First-principles data

Formula; Space group; Case; Theory; Remark; Result
the reaction CHC* → CH* + C* on Ir(211); -; -; r²SCAN+rVV10//rev-vdW-DF2; the same calculation in rev-vdW-DF2 missed its lab check; intrinsic activation energy of the surface step, from the adsorbed reactant 1.33 eV
clean RuAl(110); -; "surface Ru atom (bonded to H, 6 Al and 4 Ru, and to C of the adsorbate; 0.1 Å above the adsorbate-free surface's top heavy atom) beside intact adsorbed C2H4, coverage 1.00 per nm²"; r²SCAN+rVV10; -; "ruthenium–hydrogen bond length 1.96 Å; minimum bond distance r_min(Ru–Al) 2.55 Å; longest Ru-Al bond distance 2.64 Å; Ru-Ru bond length (min) 2.88 Å; longest Ru-Ru bond distance 3.04 Å; length of the Ru-C bond to the adsorbed species 2.39 Å"
initially clean wurtzite ZnO(10-10) surface after adsorption of 1.5 HBr molecules per nm²; -; removal of one surface atom as ZnBr2(g), 1.34 nm² cell; RPBE//r²SCAN+rVV10; "not checked against measurements; an upper bound"; energy of removal at the most favourable site found, using surface ligands where any are needed 2.67 eV
elementary step BH₂N(C(CH₃)(NCH(CH₃)₂))(CH(CH₃)₂)* → BH₂* + iPr-AMD* over Co(0001); -; iPr-amd: N,N'-diisopropylacetamidinate; rev-vdW-DF2; this method missed its lab check; "intrinsic activation energy of the surface step, from the adsorbed reactant 1.00 eV; ETS − E(gas-phase reactant) -1.28 eV"
amorphous TiO₂ film surface with an areal OH density of 4.1/nm²; -; "reaction MoCl5 → MoCl4* + Cl* at a full inhibitor layer of aniline (bound by aniline + OH* → C6H6N* + H2O; 2.7 per nm²), less one molecule per cell,, 1.46 nm² cell"; r²SCAN+rVV10; "not checked against measurements; one patch of a glass that a learned potential made"; "transition-state energy relative to the separated reactants -0.70 eV; activation barrier relative to the adsorbed state 1.11 eV; TS energy on the inhibited surface relative to that on the uninhibited surface, each at its best site 0.71 eV; reaction energy to the adsorbed products, relative to the separated reactants -1.46 eV"
gaseous ZnEt(NHtBu)⁺; -; doublet, cation of: (tert-butylamido)(ethyl)zinc; ωB97X-D3(BJ); -; zero-point energy EZP 5.515 eV
gas-phase dissociative ionization e⁻ + MoO2(OMe)2 → MoO2(OMe)⁺ + OCH3 + 2 e⁻; -; -; CCSD(T)//ωB97X-D3(BJ); "not checked against measurements; some of this molecule's thresholds have a large triples correction"; thermochemical threshold at 0 K 12.74 eV
heavily cadmium-doped ZnO (P63mc, 6.25% of the zinc replaced, 2.6×10²¹ dopant atoms/cm³); -; periodic array of neutral dopants, at the undoped r2SCAN lattice, no spin-orbit coupling; LAK on r²SCAN geometries; not checked against measurements; "valence-band shift ΔEv relative to the undoped crystal, aligned at the host cores 0.054 eV; unfolded weight at the valence band edge Ev 94 %; Cd-projected weight of the valence-band edge 2.2 %; EC(doped) − EC(undoped) with the host cores aligned -0.064 eV; fraction of spectral weight preserved at the conduction band edge 99 %; percentage contribution of cadmium to the conduction band minimum (CBM) 7.1 %"
W; Im-3m; S on W's site at the coherent twin boundary on (112); PBEsol on r²SCAN geometries; "not checked against measurements; the reference site may not be converged; a lower structure may be missing"; "ΔE_seg (site adjacent to the fault plane, nearest position, negative = segregation favored) -0.081 eV; ΔE_seg (most favorable site near the fault, negative = segregation favored) -0.581 eV"
(101)-oriented α-cristobalite SiO₂ with 4.9 single surface silanol groups per square nanometer; -; etch step (*O)3SiH + HF(g) + H2O(g) → (*O)2SiHF + *OH + H2O(g) (HF breaking the Si-O back bond, with H2O as the proton's relay), 1.63 nm² cell; r²SCAN+rVV10; -; "E_HOMO − E_vac of the slab (after the step, any gaseous product desorbed) -7.89 eV; vacuum-referenced energy of the slab's lowest unoccupied state after reaction and desorption of any volatile product -1.34 eV; change in supercell dipole along the outward surface normal, from the pre-reaction surface to the post-reaction surface free of gaseous products 0.04 e Å"
wurtzite Al₀.₆₇Sc₀.₃₃N with 8.33% Mg on the cation sublattice and 8.33% O on the anion sublattice; -; stress-free, one quasi-random Al28Sc16Mg4N44O4 cell, single domain; r2SCAN meta-GGA; the same calculation in r2SCAN+rVV10 missed its lab check; "piezoelectric coefficient d33 31.0 pm/V; piezoelectric coefficient d31 -10.9 pm/V; piezoelectric coefficient d15 -2.2 pm/V; d33,f piezo coefficient of a clamped thin film (c-axis direction) 15.54 pm/V"
β-Ga2O3; C2/m; vacancy of Ga, on the Ga site with 4 O neighbours at a mean 1.84 Å, net spin 2 μB at charge -1 and 1 μB at charge -2, in a metastable form at charge -2; HSE06 hybrid DFT; "one charge is never the lowest (negative U); the host also self-traps holes; such values missed their lab check"; 0 K emission peak width (FWHM) for capture of a VBM hole by the -2 charge state 0.54 eV